Simulation summary

Ag3Al (Cmmm) / r²SCAN+SOC / average volume per atom 17 A^3/atom
ordered LiGa0.5Al0.5Se2 (#121) / r²SCAN / average volume per atom 23 A^3/atom
Hf2W3Pt (#166) / PET-OMat-S (machine-learned potential) / average volume per atom 18 A^3/atom
SrAg2GaAl (Imm2) / HSE / average volume per atom 23 A^3/atom